Calculated properties

When zirconium replacing tantalum in Ca4Ta6O19 (I23) is calculated with the study of a defect (r²SCAN, against HSE06's band edges), the dopant's formation energy in mid-gap is 0.36 eV.
When zinc replacing gallium in Ga3AlP4 (P-43m) is calculated with the study of a defect (r²SCAN, against HSE06's band edges), the dopant's formation energy in mid-gap is -0.04 eV.